Calculated properties

Al5Si3 (Imma); r2SCAN; density: 2.59 g/cm³; energy above competing phases: 59 meV/atom; cohesive energy: 3.94 eV/atom; states at Fermi level: 0.25 per eV per atom
Sc3SiSe2 (Immm); r2SCAN; phonon-limited resistivity at 300 K along the best direction in r2SCAN: 16.73 μΩ cm; ratio of the highest to the lowest resistivity by direction in r2SCAN: 1.28; phonon-limited resistivity at 77 K by Ziman's formula in r2SCAN: 2.18 μΩ cm; rise of the phonon-limited resistivity with temperature at 300 K in r2SCAN: 0.385 % per K; Drude lifetime of the electrons at 300 K: 16.5 fs; plasma energy in r2SCAN: 3.93 eV
ZrSi2 (Cmcm); r2SCAN; density: 4.87 g/cm³; energy above competing phases: -4 meV/atom; cohesive energy: 5.67 eV/atom; states at Fermi level: 0.21 per eV per atom [measured: density = 4.9 g/cm³ (300 K)]
C14 SrMg2; r2SCAN; bulk modulus: 27 GPa
Ta4PtP (P4/mcc), element: Pt; r²SCAN, harmonic; root-mean-square displacement of Pt along one axis at 298 K by r2SCAN: 0.056 Å
Li2SrTiS4 (I-42m); r2SCAN; calculated band gap: 2.18 eV
half-Heusler ScPdBi (F-43m), temperature: 300, bands: hse06, carriers: holes, doping: 19; AMSET without the carriers' screening of phonons (r²SCAN's bands fitted to HSE06's, with spin-orbit coupling); Seebeck coefficient with 10¹⁹ holes per cm³ at 300 K by AMSET: 250 μV/K; peak power factor with holes at 300 K by AMSET: 47.4 μW/(cm K²); peak power factor with holes at 300 K by AMSET along the best axis: 47.4 μW/(cm K²); ratio of the best axis's peak power factor with holes at 300 K by AMSET to the worst axis's at that doping: 1.0; peak figure of merit with holes at 300 K for an assumed lattice: 0.82
MgNi3B2 (P6222); r2SCAN; calculated band gap: 0.00 eV
Na4Ag3Al10Si4 (P4/nmm); r2SCAN; shear modulus: 30 GPa; Young's modulus: 77 GPa
NiSiTe (Pbca); r²SCAN, with independent particles; film's extinction coefficient k at 365 nm: 3.31; film's refractive index n at 365 nm: 2.73
InGeSiP (Pmm2); r²SCAN+rVV10; formation energy: -0.14 eV/atom
KBaYWO6 (F-43m); r2SCAN; bulk modulus: 147 GPa
KTl3Te2SeS (P21); r²SCAN+rVV10; formation energy: -0.51 eV/atom
CsNaSn2Sb2 (P3m1); HSE06; calculated band gap: 0.49 eV
CuBeSi3As5 (P1), (1-10) surface; r2SCAN (remark: may be polar); surface energy: 0.95 J/m2
Bi2Ti2O7 (bismuth pyrotitanate) (P41212); r²SCANh; calculated least direct gap: 3.72 eV; calculated band gap with spin-orbit coupling: 3.36 eV; density: 7.40 g/cm³; energy above competing phases: 36 meV/atom [measured: Bi2Ti2O7 (Fd-3m): band gap = 2.9 eV (powder); Bi2Ti2O7 (pyrochlore, Fd-3m): band gap = 2.8 eV (approximate)]